Ga2S3 [R-3c], on the lattice of In2S3 by PBE+D3 => density of states at the Fermi level 0.020 states/eV per atom